First-principles data

a single Cu adatom at a B step (with a triangular microfacet), with Sb in every second site of its edge, of Cu(111) by r2SCAN+rVV10 (remark: the adatom is metastable, as it's lower once it enters or rearranges the surface; the added element's arrangement is assumed) → shortest distance to an Cu atom at the bottom of the step 2.39 Å, atoms-in-molecules (Bader) charge at the step foot 0.05 e, Hirshfeld local magnetic moment magnitude at the bottom of the step 0.00 Bohr magnetons
one Ru atom adsorbed on two Cu monolayers grown pseudomorphically on Ir(111) by r2SCAN+rVV10 (remark: the adatom is metastable, as it's lower once it enters or rearranges the surface; it's partly embedded in the top layer; the added element's arrangement is assumed) → shortest adatom–Cu bond length at the global-minimum site 2.34 Å, adsorption height at the most stable site, measured from the clean surface's topmost atom 0.95 Å, QTAIM (Bader) charge at the minimum-energy site -0.04 e, magnitude of the Hirshfeld atomic spin population N↑ − N↓ of the adatom at the minimum-energy site 2.02 Bohr magnetons